Simulation summary

orthorhombic KBTeO₅(1 1 0) surface in Pna2₁ | DFT-r2SCAN | surface energy: 0.64 J/m2
trigonal RaAc₁₁Sb₄Te₈ in P3̄m1 | r2SCAN+rVV10 | shear modulus: 26 GPa | Young's modulus: 68 GPa
cubic LaAcAl₂O₆(1 1 0) surface in Fm3̄m | DFT-r2SCAN | surface energy: 1.55 J/m2
trigonal Na₂TlPt₃Ir₃B₇N₇Te₁₂ in P3 | r2SCAN+rVV10 | exfoliation energy: 25.1 meV/Å²
tetragonal CuZn₂AlS₄ in I4̄2m | DFT-r2SCAN | shear modulus: 37 GPa | Young's modulus: 96 GPa
orthorhombic MgB₂C₂ in Pbcm | DFT-HSE06 | calculated least direct gap: 1.76 eV
Co4GeP3 in P21/m | DFT-r2SCAN (remark: the magnetic order is undecided) | net magnetic moment: 0.06 μB/atom
monoclinic Y₃SbTe₆ in C2/m | DFT-HSE06 | calculated band gap: 1.76 eV